Computed values

Formula; Case; Theory; Remark; Isotropic ¹⁴N hfcc [MHz]; Axial part b of the ¹⁴N hyperfine interaction (A∥ = a_iso + 2b) [MHz]
AlN (aluminium nitride); scandium–hafnium defect pair (Sc_Al–Hf_Al), charge 0, spin 1/2, about C1 symmetry, nucleus: N with 3 Al at 1.87 to 1.90 Å and 1 Hf at 2.09 Å, 4.88 Å from the atom with the most spin; r2SCAN on HSE06 geometries; in a test radical the isotropic part was over 25% off the all-electron value; 10.9; 1.50